DFT results

We ran r2SCAN+rVV10 on monoclinic Li5Nb5Rh5Tl2In3 in C2, #5 and found that its average volume per atom is 15.7 A^3/atom.
We ran r²SCAN on rhombohedral La2Sc2Sb3Te in R-3m, #166 and found that its shear elastic modulus is 34 GPa and its elastic modulus (E) is 86 GPa.